First-principles data

formula; symmetry; method; result
MnFe2GeO6; R3; r2SCAN+U; density 5.49 g/cm^3
B1 Be1 N1 Zr2; R-3m; r2SCAN; "density 6.13 g/cm^3; formation energy with respect to competing phases -13 meV atom⁻¹; cohesive energy 6.43 eV/atom; DOS(E_F) 0.12 per eV per atom"